First-principles data

| compound | space group | method | absorption of a small sphere in water (400 to 700 nm) [μm²/μm³] | absorption of a small sphere in water (700 to 1350 nm) [μm²/μm³] |
|---|---|---|---|---|
| ScZn2In | Cmcm, #63 | DFT-r2SCAN | 16 | 4.8 |